Simulation summary

At the r²SCAN level, Pd8Ag intermetallic (I4/mmm) shows an unscreened plasma frequency of 5.63 eV, an RMS Fermi velocity of 3.63 ×10⁵ m/s, an interconnect figure of merit ρλ of 7.36 ×10⁻¹⁶ Ω m² and a transport spin polarization of 11 %.
According to r²SCAN, Cu3Ag intermetallic (P-1) has an unscreened plasma frequency of 8.37 eV, an RMS Fermi velocity of 11.2 ×10⁵ m/s, an interconnect figure of merit ρλ of 8.04 ×10⁻¹⁶ Ω m², a smallest principal plasma frequency of 8.06 eV, a maximum plasma energy ħω_p of 8.56 eV and a product of resistivity and electron mean free path along the most favourable axis of 7.70 ×10⁻¹⁶ Ω m².
According to r²SCAN, Y2Pd3Ge4 (Cmce) has an unscreened plasma frequency of 3.40 eV, an RMS Fermi velocity of 4.45 ×10⁵ m/s, an interconnect figure of merit ρλ of 20.0 ×10⁻¹⁶ Ω m², a smallest principal plasma frequency of 3.17 eV, a maximum plasma energy ħω_p of 3.57 eV and a product of resistivity and electron mean free path along the most favourable axis of 17.5 ×10⁻¹⁶ Ω m².
According to r²SCAN, Y2Pd4ZnSi3 (yttrium palladium zinc silicide) (P-4m2) has an unscreened plasma frequency of 4.62 eV, an RMS Fermi velocity of 5.59 ×10⁵ m/s, an interconnect figure of merit ρλ of 13.3 ×10⁻¹⁶ Ω m², a smallest principal plasma frequency of 3.66 eV, a maximum plasma energy ħω_p of 5.04 eV and a product of resistivity and electron mean free path along the most favourable axis of 11.0 ×10⁻¹⁶ Ω m².
According to r²SCAN, CrCo3As4 (chromium cobalt arsenide) (Pm) has an unscreened plasma frequency of 2.60 eV, an RMS Fermi velocity of 3.18 ×10⁵ m/s, an interconnect figure of merit ρλ of 24.2 ×10⁻¹⁶ Ω m², a smallest principal plasma frequency of 1.23 eV, a maximum plasma energy ħω_p of 4.01 eV and a product of resistivity and electron mean free path along the most favourable axis of 10.3 ×10⁻¹⁶ Ω m².
According to r²SCAN, Sc8NiAu2 intermetallic (C2/m) has an unscreened plasma frequency of 1.05 eV, an RMS Fermi velocity of 1.46 ×10⁵ m/s, an interconnect figure of merit ρλ of 71.8 ×10⁻¹⁶ Ω m², a smallest principal plasma frequency of 0.90 eV, a maximum plasma energy ħω_p of 1.13 eV and a product of resistivity and electron mean free path along the most favourable axis of 65.6 ×10⁻¹⁶ Ω m².
According to r²SCAN, Hf5Al intermetallic (Cmmm) has an unscreened plasma frequency of 3.26 eV, an RMS Fermi velocity of 2.96 ×10⁵ m/s, an interconnect figure of merit ρλ of 14.6 ×10⁻¹⁶ Ω m², a smallest principal plasma frequency of 3.17 eV, a maximum plasma energy ħω_p of 3.37 eV and a product of resistivity and electron mean free path along the most favourable axis of 12.8 ×10⁻¹⁶ Ω m².
At the r2SCAN+rVV10 level, MnSnTe2 (R-3m) shows an unscreened plasma frequency of 0.75 eV, an RMS Fermi velocity of 3.62 ×10⁵ m/s, an interconnect figure of merit ρλ of 341 ×10⁻¹⁶ Ω m², a smallest principal plasma frequency of 0.73 eV, a maximum plasma energy ħω_p of 0.79 eV and a product of resistivity and electron mean free path along the most favourable axis of 292 ×10⁻¹⁶ Ω m².
According to r²SCAN, La2RhIr3P4 (lanthanum rhodium iridium phosphide) (P-4m2) has an unscreened plasma frequency of 3.28 eV, an RMS Fermi velocity of 3.80 ×10⁵ m/s, an interconnect figure of merit ρλ of 18.9 ×10⁻¹⁶ Ω m², a smallest principal plasma frequency of 2.21 eV, a maximum plasma energy ħω_p of 3.70 eV and a product of resistivity and electron mean free path along the most favourable axis of 15.0 ×10⁻¹⁶ Ω m².
At the r²SCAN level, Ti2InC (titanium indium carbide) (R-3m) shows an unscreened plasma frequency of 3.67 eV, an RMS Fermi velocity of 4.97 ×10⁵ m/s, an interconnect figure of merit ρλ of 18.5 ×10⁻¹⁶ Ω m², a smallest principal plasma frequency of 2.15 eV, a maximum plasma energy ħω_p of 4.23 eV and a product of resistivity and electron mean free path along the most favourable axis of 13.8 ×10⁻¹⁶ Ω m².
According to r²SCAN, Sc2MgGeC (P4/mmm) has an unscreened plasma frequency of 1.94 eV, an RMS Fermi velocity of 5.56 ×10⁵ m/s, an interconnect figure of merit ρλ of 74.4 ×10⁻¹⁶ Ω m², a smallest principal plasma frequency of 1.81 eV, a maximum plasma energy ħω_p of 2.19 eV and a product of resistivity and electron mean free path along the most favourable axis of 59.0 ×10⁻¹⁶ Ω m².
According to r²SCAN, Tb12Os5C15 (terbium osmium carbide) (P-62m) has an unscreened plasma frequency of 1.14 eV, an RMS Fermi velocity of 1.21 ×10⁵ m/s, an interconnect figure of merit ρλ of 52.6 ×10⁻¹⁶ Ω m², a smallest principal plasma frequency of 0.99 eV, a maximum plasma energy ħω_p of 1.40 eV and a product of resistivity and electron mean free path along the most favourable axis of 38.2 ×10⁻¹⁶ Ω m².